Simulation summary

| compound | space group | system | functional | lattice parameter a [Å] | c-axis length [Å] | average of the 6 shortest interatomic distances from the doping site [Å] | ΔV/V (per-atom volumes) [%] |
|---|---|---|---|---|---|---|---|
| K2ClBr | R-3m | O substituting for Cl, 1 in 7 | r2SCAN | 4.540 | 22.04 | 2.993 | -2.179 |